DFT results

| Crystal | Space group | Case | Functional | Lattice constant a [Å] | Lattice constant c [Å] | Density [g/cm³] | Mean distance to the nearest neighbour [Å] | Shortest distance from Cd to its first shell of neighbours [Å] | Longest distance from Cd to its first shell of neighbours [Å] |
|---|---|---|---|---|---|---|---|---|---|
| CdMgZn₂Se₄ | No. 111 | (110) plane strained biaxially by +1.6% | PBE | 5.902 | 6.063 | 4.588 | 2.546 | 2.675 | 2.685 |